Task: estimate the r²SCAN result for La$_6$CoNiSn$_2$ (I4/mmm, #139).
Answer: permittivity at 633 nm (ε1) 3.6 and permittivity at 633 nm (ε2) 16

Task: estimate the r²SCAN result for MgPt$_6$Al (P4/mmm, #123).
Answer: permittivity at 633 nm (ε1) 2.9 and permittivity at 633 nm (ε2) 28